1. HfZrTi2Si4 [Pm, No. 6], +1% biaxial strain in the (001) plane: PBE cell parameter a 5.215 Å, cell length b 3.755 Å, lattice constant c 6.726 Å, density 6.024 g/cc, mean distance to the closest neighbouring atom 2.561 Å, min. Hf–1NN distance 2.691 Å
2. CdZn2S3 [Imm2]: PBE cell parameter a 3.943 Å, cell length b 11.88 Å, lattice constant c 5.629 Å, density 4.273 g/cc, mean distance to the closest neighbouring atom 2.389 Å, min. S–1NN distance 2.356 Å
3. TaWAl10 [P312, No. 149]: r2SCAN cell parameter a 4.907 Å, lattice constant c 8.902 Å, density 5.678 g/cc, mean distance to the closest neighbouring atom 2.750 Å, min. Al–1NN distance 2.737 Å, distance from Al to its farthest first-shell neighbor 2.862 Å
4. Ti2HfCN2 [Imm2, No. 44], +0.5% uniaxial strain along [100]: PBEsol cell parameter a 3.096 Å, cell length b 4.329 Å, lattice constant c 9.237 Å, density 8.430 g/cc, mean distance to the closest neighbouring atom 2.137 Å, min. Ti–1NN distance 2.116 Å